{"compound": "Y₂MgGe₂", "space_group": "#127", "method": "r²SCAN+SOC", "remark": "The undoped crystal's own electrons and holes change the coefficient by 10 μV/K or more up to 10²¹ per cm³ at 300 K, up to 10²¹ at 600 K and up to 10²¹ at 900 K, and the second set's often at heavier doping and lower temperature too. Those values hang on the overlap, and on giving electrons and holes the same relaxation time. r2SCAN can close a real gap. HSE06 gives these bands no gap", "intrinsic carrier concentration at 300 K [cm^-3]": 9.7e+20, "intrinsic carrier concentration at 600 K [cm^-3]": 1e+21, "intrinsic carrier concentration at 900 K [cm^-3]": 1.1e+21}
{"compound": "Ba2TiSe4", "space_group": "P21/m", "method": "r²SCAN+rVV10", "largest phonon frequency in the Brillouin zone [cm-1]": 383, "highest long-wavelength LO phonon frequency ωLO [cm-1]": 383, "mean phonon frequency [cm-1]": 134, "TD derived from the average phonon frequency [K]": 258, "largest gap in the phonon spectrum [cm-1]": 113, "zero-point energy (ZPE) [meV atom⁻¹]": 25.0}